DFT results

compound, symmetry, system, theory, remark, surface energy γ relative to the bulk crystal and gas-phase H2 [J/m²]
rhombohedral ordered Sn0.25Si0.75, R3m, "(11-20) facet, 4.1 Å film, hydrogen-capped", PET-OMat-S (machine-learned potential), -, 0.071
hexagonal-diamond Ge, P63/mmc, "(10-10) surface, 10.4 Å film, hydrogen-capped", PET-OMat-S+D3(BJ) (machine-learned potential), -, 0.395
SnSiGe2, R3m, "(11-20) surface, 4.2 Å film, hydrogen-capped", LDA, doubtful: it includes the strain energy of another functional's geometry, 0.095
trigonal SnSi2Ge3, P3m1, "(11-20) facet, 8.2 Å film, hydrogen-capped", LDA, doubtful: it includes the strain energy of another functional's geometry, 0.081